DFT results

PBEsol+DMFT run on chromium dinitride (CrN₂) [P-6m2], (11-20) surface plane, 6.7 Å film finished: largest screened d-shell local moment in the paramagnetic phase = 2.878 μB, maximum equal-time d-shell moment = 3.213 μB
r2SCAN meta-GGA run on Mg4ScSe5 [I4/mmm], Cd substituting for Mg (site 2 of 2), 1 in 20 finished: energy of substitution = 1.6 eV
r²SCAN+D4 run on AISe (AgInSe₂) [R-3m], beryllium on the indium site, 1 in 7 finished: energy of substitution = 1.0 eV
TASK run on RbAg3S2 [C2/m], I substituting for S (site 2 of 2), 1 in 12 finished: calculated largest Eg near the Fermi energy = 1.033 eV, calculated highest occupied to lowest unoccupied eigenvalue gap = 0.000 eV